GeH2Br2 [C2/c] / r²SCAN+D4 / crystal density 3.24 g/cm3 / formation energy ΔEcp relative to the most competing phases 26 meV atom⁻¹
LaCoSi3 [I4mm, no. 107] / r²SCAN / crystal density 5.60 g/cm3 / formation energy ΔEcp relative to the most competing phases -5 meV atom⁻¹ / cohesion energy 5.15 eV per atom / DOS at EF 0.37 per eV per atom
TmMg5Tl3 [Fmm2, no. 42] / r²SCAN / crystal density 6.97 g/cm3 / formation energy ΔEcp relative to the most competing phases 68 meV atom⁻¹ / DOS at EF 0.45 per eV per atom
CsPdBr3 [Pm-3m] / r²SCAN+rVV10 / crystal density 5.53 g/cm3 / formation energy ΔEcp relative to the most competing phases -34 meV atom⁻¹ / cohesion energy 3.05 eV per atom